Simulation summary

| compound | system | theory | remark | energy of the proposed path's top above the adsorbed reactant [eV] |
|---|---|---|---|---|
| Ni(CH2CHCH2)2* → Ni(CH2CHCH2)* + CH2CHCH2* on N(CH3)2-precovered (2.6 nm⁻²) Ni/Si-terminated NiSi(111) | 1.16 nm² cell | optB88-vdW//rev-vdW-DF2 | the same calculation in rev-vdW-DF2 missed its lab check on clean surfaces' barriers; the layer rearranges into a higher form than its reference, and a lower one may exist; no saddle was found on the path | 0.40 |
| reaction H2* → 2 H* on Ru(10-15) precovered with 2.4 PhEt per nm² | 1.69 nm² cell, PhEt: ethylbenzene | RPBE//rev-vdW-DF2 | an adsorbed state may be short-lived; it may split as it lands; getting through the layer probably has a higher barrier; no saddle, as the path falls straight to the products; the top lies below the separated reactants or products | -0.16 |
| the reaction AlH(CH2CHCH2)* → AlH* + CH2CHCH2* on Al-terminated NiAl(100) | - | RPBE//rev-vdW-DF2 | no saddle, as the path falls straight to the products | 0.12 |
| Si3H8* → SiH3SiH2SiH2* + H* on Co/Si-terminated CoSi(100) with 1.3 iPr-amd per nm² | 1.56 nm² cell, iPr-amd: N,N'-diisopropylacetamidinate | RPBE//rev-vdW-DF2 | an adsorbate has partly split; an adsorbed state may be short-lived; it may split as it lands; no saddle, as the path falls straight to the products | 0.19 |
| cleavage of AlH(CH3)2Cl* into Al(CH3)2Cl* and H* on the Al/Cu-terminated (101) surface of θ-phase CuAl2 | - | optB88-vdW//rev-vdW-DF2 | the same calculation in rev-vdW-DF2 missed its lab check; a bond is so stretched that an adsorbate may be little more than its pieces; no saddle was found on the path | 0.27 |